{"formula": "amorphous indium zinc oxide with an atomic In:Zn ratio of 1:5", "case": "O atom (neighbours Zn at 1.96 Å (which has 4 O), Zn at 1.97 Å (4 O), Zn at 2.08 Å (4 O), Zn at 2.18 Å (3 O); 2.72 Å from the defect) at an O vacancy (charge 0; the missing O was bonded to 4 Zn; nearest metals Zn at 1.4 Å, Zn at 1.7 Å, Zn at 2.1 Å, Zn at 2.5 Å and Zn at 3.6 Å), convolved with a 1 eV broadening function, energies calibrated on the observed peak of ZnO", "xc": "r2SCAN with a full core hole", "remark": "such values missed their lab check; a learned potential made the glass", "leading-edge position of the O K-edge XAS at σ_abs = 0.25 Mb [eV]": 531.65, "center of mass of the O K-edge XAS spectrum between 528 and 548 eV [eV]": 538.30, "oxygen K-edge absorption peak energy (1st of 2 peaks) [eV]": 533.9, "energy of the 2nd of 2 maxima in the oxygen K-edge X-ray absorption spectrum [eV]": 542.6}
{"formula": "Cr_1 on Nb(110)", "xc": "transition-state theory on r2SCAN+rVV10", "remark": "this method missed its lab check on barriers", "single-path hopping rate in the most favourable direction at 25 °C [s⁻¹]": 7.1e+08, "single-path hopping rate in the most favourable direction at 100 °C [s⁻¹]": 3.4e+09, "single-path hopping rate in the most favourable direction at 250 °C [s⁻¹]": 2e+10, "single-path hopping rate in the most favourable direction at 400 °C [s⁻¹]": 5.4e+10}